Experimentally, HfC (phase not stated) has a mean surface energy of 2.13 J/m² (1723 K, multiphase equilibrium).
Task: estimate the LDA result for the (110) facet of B1 hafnium carbide (19.4 Å film).
Answer: surface energy 4.11 J/m2